First-principles data

Calculations on TiSb3P [Pm] with SevenNet-0 (machine-learned potential) yield an elastic Debye temperature of 171.5 K.
With BLYP, we obtain for Ba2SeH2 [P-3m1] an elastic Debye temperature of 229.7 K.
Calculations on Cs2Ag2CrTe4 [C2/m] with SevenNet-0 (machine-learned potential) yield an elastic Debye temperature of 119.2 K.
Calculations on AcLaTl2Te4 [P2/m] with SevenNet-l3i5 (machine-learned potential) yield an elastic Debye temperature of 120.1 K.
With GGA-PBEsol, we obtain for InGaSe2 [P-1] an elastic Debye temperature of 171.9 K.
Calculations on ZnSiAsP [I212121] with r²SCAN yield an elastic Debye temperature of 441.2 K.
Calculations on Ba4Cu4TeSSe4 [P-1] with PET-OMat-S+D3(BJ) (machine-learned potential) yield an elastic Debye temperature of 207.6 K.
With GGA-PBEsol, we obtain for Sr4CaO5 [I4/m] an elastic Debye temperature of 467.9 K.